Computed values

## a-InGaZnO (In:Ga:Zn = 2:3:1), O atom (bonded to 1 In, 1 Ga and 1 Zn; 2.56 Å from the defect) at interstitial H (charge +1; as a hydroxyl; nearest metals Zn at 2.5 Å, Ga at 2.6 Å, In at 2.6 Å, In at 2.7 Å and In at 2.7 Å)
HSE06 on r2SCAN geometries results
remark: such values missed their lab check; a learned potential made the glass
¹⁷O NMR quadrupolar coupling parameter C_Q: 5.45 MHz

## α-Al2O3 in R-3c, no. 167, point defect Ta_{Al}, charge 0, spin 1, about C3 symmetry, nucleus: Al with 6 O at 1.84 to 2.00 Å, 3.5 Å from the atom with the most spin, mean of 3 alike
hybrid DFT (HSE06) results
remark: the isotropic part lacks core polarization
²⁷Al Fermi contact coupling A_iso: 9.64 MHz
²⁷Al dipolar hyperfine coupling b (A∥ = a_iso + 2b): 0.78 MHz

## AlN(10-10) surface with each top-layer Al capped by one OH and each top-layer N by one H, band of the symmetric Si-C stretch of CH3 bonded to Si (one mode per cell) at the reacting site after the step O-H* + SiMe3(NMe2) → O-SiMe3* + HNMe2, 0.9 nm² cell
DFT-PBEsol results
remark: not checked against measurements; the product may have lower forms; rough, from few k-points
IIR per cell (in-plane, x + y): 24 km/mol

## freestanding (001)-oriented monoclinic ZrO2 (P21/c) thin film with a thickness of 6 cation layers, 2×1 cell, bare, doped with 1 Ba for Zr and 1 O vacancy per 54 Å² cell, dopants in the second cation layer
one-shot HSE06 on r2SCAN+rVV10 orbitals and geometries results
remark: the same calculation in r2SCAN+rVV10 missed its lab check; includes a lasting rearrangement of the host; the doped film is only metastable with the dopants in the middle
Ba segregation energy with respect to the film middle (negative = segregation favored): -0.967 eV per Ba

## CH3 adsorbed on Mo(110) already carrying 3.6 PF3 adsorbates per square nanometre, 1.12 nm² cell
rev-vdW-DF2 results
remark: this method missed its lab check on clean surfaces
adsorption energy E_ads (negative = bound): -2.76 eV
adsorption energy difference from the bare surface (positive if weaker): -0.08 eV

## ZrN(100) slab, initially bare, with H surface coverage of 1.2 atoms per square nanometre, reaction 1/2 H2(g) → H(surface), 0.84 nm² cell
rev-vdW-DF2//r2SCAN+rVV10 results
remark: not checked against measurements
mean reaction energy between zero coverage and this coverage: -0.09 eV

## amorphous InGaZnO4 (cooled at 3 K/ps), O atom (of a hydroxyl; neighbours Zn at 1.90 Å (which has 4 O), Zn at 1.95 Å (4 O), Zn at 2.03 Å (5 O); H at 1.032 Å; 1.03 Å from the defect) at interstitial H (charge +1; as a hydroxyl; nearest metals Zn at 2.3 Å, Zn at 2.4 Å, Zn at 2.5 Å, Ga at 2.6 Å and In at 2.9 Å)
HSE06 ΔSCF on r2SCAN geometries results
remark: a learned potential made the glass; includes a lasting rearrangement of the glass; without the cell's charged background, about 0.2 eV higher per unit of positive charge
ΔBE(O 1s) relative to the O mean in the defect-free film: 1.07 eV

## baddeleyite (O2Zr), point defect Rh_{Zr}, charge 0, spin 1/2, about C1 symmetry, nucleus: Zr with 7 O at 2.06 to 2.28 Å, 3.41 Å from the atom with the most spin
hybrid DFT (HSE06) results
atomic spin population (Voronoi partitioning): 0.001 electrons
net s-electron spin within the atom's projector augmented-wave sphere: 0.001 electrons
d-projected spin magnetization within the atom's PAW sphere: 0.001 electrons

## single Ir impurity in organosilicate low-k glass (SiCOH) with one methyl group for each three Si, mean over cells' lowest sites
DD-PBE0 on r2SCAN geometries results
remark: not checked against measurements; the glass is a bond-switching model; this method may prefer other sites
trap level Et − Ev (+2/+1): 2.76 eV

## gaseous SnMe3(dmae), name: (2-dimethylaminoethoxo)trimethyltin
G0W0@ωB97X-D3(BJ)//ωB97X-D3(BJ) results
remark: not checked against measurements
vertical ionization energy from occupied level 14 (counted from the HOMO, degenerate levels as one): 15.3 eV
vertical ionization energy from occupied level 15 (counted from the HOMO, degenerate levels as one): 16.0 eV
vertical ionization energy from occupied level 16 (counted from the HOMO, degenerate levels as one): 16.5 eV
vertical ionization energy from occupied level 17 (counted from the HOMO, degenerate levels as one): 19.2 eV
vertical ionization energy from occupied level 18 (counted from the HOMO, degenerate levels as one): 20.9 eV
vertical ionization energy from occupied level 19 (counted from the HOMO, degenerate levels as one): 21.7 eV

## beta-Ga2O3, (Al_{Ga}–Mg_{Ga}) defect complex, charge +1, spin 1, on the Ga site with 6 O at a mean 2.00 Å and the Ga site with 6 O at a mean 2.00 Å, about C1 symmetry, nucleus: Al with 6 O at 1.88 to 2.00 Å, part of the defect, 4.9 Å from the atom with the most spin
DD-PBE0 on HSE06 geometries results
remark: the isotropic part lacks core polarization
²⁷Al Fermi contact coupling A_iso: -7.90 MHz
²⁷Al dipolar hyperfine coupling b (A∥ = a_iso + 2b): 0.59 MHz

## a-InGaZnO (In:Ga:Zn = 5:1:6), In atom (neighbours O at 2.08, 2.08, 2.11, 2.12 and 2.25 Å; nearest metal Zn at 3.07 Å; 2.55 Å from the defect) at interstitial H (charge +1; as a hydroxyl; nearest metals In at 2.5 Å, In at 2.6 Å, In at 2.7 Å, Ga at 2.7 Å and Zn at 3.0 Å)
DFT (r2SCAN) results
remark: not checked against measurements; a learned potential made the glass; without the cell's charged background, about 0.2 eV higher per unit of positive charge; with the core hole its sign may differ
ΔEB(In 1s, initial state) with respect to the pristine-film In average: 0.28 eV
In 1s binding energy shift in the initial-state approximation, relative to the same atom without the defect: 0.30 eV

## reaction Mo((CH3)3CN)2(N(CH3)2)2* → Mo((CH3)3CN)2(CH3NCH2)(N(CH3)2)* + H* on Si-terminated tetragonal MoSi2(112) precovered with 2.4 N(CH3)2 per nm², 1.65 nm² cell
RPBE//rev-vdW-DF2 results
remark: it binds differently on the clean surface
transition-state energy relative to that on the clean surface, both referenced to the gas phase: 2.52 eV

## reaction MoCl4* + H* → MoCl3* + HCl* on Si-terminated Mo5Si3(110)
harmonic transition-state theory on RPBE//rev-vdW-DF2 results
remark: a bond is so stretched that an adsorbate may be little more than its pieces; the barrier may be far too high, as the path may not begin at the reactant's lowest pose; the path may not begin at the reactant's pose; only an estimate, as no saddle converged; further bonds break past the saddle
log10 of the forward reaction rate per site in s⁻¹ at unit coverages and 200 °C: -9.7
log10 of the forward reaction rate per site in s⁻¹ at unit coverages and 300 °C: -5.6
log10 of the forward reaction rate per site in s⁻¹ at unit coverages and 400 °C: -2.7

## amorphous Ga-Zn oxide (Ga:Zn = 1:5), Zn atom (bonded to 4 O; 3.79 Å from the defect) at interstitial H (charge -1; as H on metal; nearest metals Zn at 1.6 Å, Ga at 2.6 Å, Zn at 2.7 Å, Zn at 3.0 Å and Ga at 3.0 Å)
DFT (r2SCAN) results
remark: such values missed their lab check; a learned potential made the glass; usually not the lowest form at this charge; includes a lasting rearrangement of the glass
⁶⁷Zn NQCC (C_Q): 10.7 MHz
asymmetry ηQ of the quadrupole coupling tensor: 0.61

## Mg atom occupying an Zr site in amorphous Zr41Si11N48, mean over sites
RPBE on r2SCAN geometries results
remark: not checked against measurements; a learned potential made the glass; some hops differ from the host atom's; sites were chosen for an easy hop of the host's atom
dopant–vacancy pair binding energy, adjacent Zr vacancy, positive if attractive: -0.34 eV
excess activation energy of vacancy-mediated hopping over Zr's own (hop barrier difference less vacancy binding): -1.04 eV

## single adatom of Co on Ru(0001) with one quarter of its top-layer sites taken by Ge
transition-state theory on r2SCAN+rVV10 with PBEsol's prefactor results
remark: not checked against measurements; the slab's magnetism may be an artefact; the added element's arrangement is assumed; the prefactor is assumed, and may be tenfold off
Γex per path for adatom exchange with a surface atom at 25 °C: 1.4e-05 s⁻¹
Γex per path for adatom exchange with a surface atom at 100 °C: 0.043 s⁻¹
Γex per path for adatom exchange with a surface atom at 250 °C: 410 s⁻¹
Γex per path for adatom exchange with a surface atom at 400 °C: 67000 s⁻¹

## MgO in Fm-3m, Li on Mg's site next to N on O's site, in its lowest form at each charge
hybrid DFT (HSE06) results
remark: the supercell may bias an open shell's anisotropy; not checked against measurements
lowest eigenvalue of the elastic dipole tensor in charge state 0 (positive for lattice expansion): -0.2 eV
intermediate eigenvalue of the elastic dipole tensor in charge state 0 (positive for lattice expansion): 2.3 eV
largest principal value of the elastic dipole tensor in charge state 0 (positive for lattice expansion): 6.4 eV

## unmodified RuAl (110) surface, ordered monolayer of the phosphonic acid C12H11O3P (R-PO(OH)2 → RPO3H* + ½ H2, R = biphenyl-4-yl), 3.19 molecules per nm², 2 per cell
BEEF-vdW on rev-vdW-DF2 geometries results
remark: this kind of calculation missed its lab check; r2SCAN+rVV10's magnetism here may be an artefact; such changes were mostly too negative
work function shift ΔΦ on coating: -1.59 eV

## gaseous HfCl4(NCMe), name: (acetonitrile)tetrachlorohafnium
PBE0-D3(BJ)//ωB97X-D3(BJ) results
remark: not checked against measurements; the ion may have a lower form
adiabatic electron affinity (AEA) for forming the rearranged anion: 1.39 eV

## transition state of the gas-phase protolysis Pt(MeCp)(CH3)3 + PH3 → Pt(MeCp)(CH3)2(PH2) + CH4, singlet path
ωB97X-D3(BJ) results
r(H–C) for the bond being formed: 1.58 Å
MBO of the forming H–C bond: 0.28

## a-InGaZnO (In:Ga:Zn = 10:1:1), In atom (with a share of the trapped electrons; neighbours O at 2.17, 2.17, 2.21 and 2.22 Å; nearest metal In at 2.96 Å; 1.8 Å from the defect) at an O vacancy holding one H (charge -1; as H on metal; the missing O was bonded to 3 In; nearest metals In at 1.8 Å, In at 2.2 Å, In at 2.2 Å, In at 2.9 Å and In at 3.6 Å)
DFT (r2SCAN) results
remark: not checked against measurements; a learned potential made the glass; it may ionize in a larger cell; metals trap two of the electrons, and in HSE06 such forms are almost never as stable as charge +1; without the cell's charged background, about 0.2 eV higher per unit of positive charge; with the core hole its sign may differ
ΔEB(In 1s, initial state) with respect to the pristine-film In average: 0.11 eV
In 1s binding energy shift in the initial-state approximation, relative to the same atom without the defect: 0.07 eV

## monoclinic HfO2 in P21/c, Ca on Hf's site next to a vacancy of O, on the O site with 3 Hf neighbours at a mean 2.08 Å, net spin 1 μB at charge -1 and 0 μB at charge -2, in a metastable form at charge -2
HISS results
remark: such values missed their lab check
vertical optical ionization energy, electron to the conduction band, initial charge state -2: 1.94 eV

## HfZrO4 in Pc, Fe on Hf's site, polar orthorhombic phase, Hf and Zr in alternate (001) planes, charge +1, spin 5/2, about C1 symmetry, nucleus: Fe with 6 O at 1.86 to 2.16 Å, part of the defect and with the most spin
hybrid DFT (HSE06) results
remark: transition-metal guests' couplings missed their lab check; a lower, rearranged state exists; the orbital term is left out, and may be large
⁵⁷Fe principal HFCC (least of the three by magnitude): -7.10 MHz
⁵⁷Fe hyperfine principal value of intermediate magnitude: -13.9 MHz
principal ⁵⁷Fe hyperfine coupling constant of largest magnitude: -14.7 MHz
core-polarization contribution to the ⁵⁷Fe isotropic hyperfine coupling constant: -25.4 MHz